DFT results

* tricarbonyl(2,3-dimethylbutadiene)ruthenium adsorbed on α-cristobalite SiO2(101) with 2.4 OSiMe3 and 2.4 OH per nm², coverage 0.61 per nm², intact: r2SCAN+rVV10 (remark: distant slab atoms move, so it may depend on the cell's size; one of several forms of this termination) shortest nonbonded Ru···H distance between adsorbate Ru and surface H 3.17 Å, largest change in Ru–C bond distance upon adsorption 0.013 Å